Calculated properties

Zn3CdAs8 (space group C222)
functional: PBEsol
bulk modulus B_0: 52 GPa

(11-20)-oriented ordered Mg0.5Cd0.5Te surface (space group R3m), slab thickness = 4.6 Å
functional: HSE06@PBE
ionisation energy: 6.15 eV

NbWMoReS8 (space group Pmm2)
functional: r2SCAN+rVV10
N(E) within ~0.4 eV of E_F: 0.367 states/eV per atom
mixing enthalpy with respect to Pmm2 W2MoReS8 and Pmm2 Nb2MoReS8: -11.46 meV atom⁻¹

(010)-oriented ordered Zr0.5Ti0.5Si surface (space group Pmc2_1), slab thickness = 10.3 Å
functional: PBEsol
nearest-neighbor distance averaged over all atoms: 2.505 angstrom
extent of the slab's atomic coordinates along the surface normal: 9.242 angstrom
shortest interatomic contact: 2.371 angstrom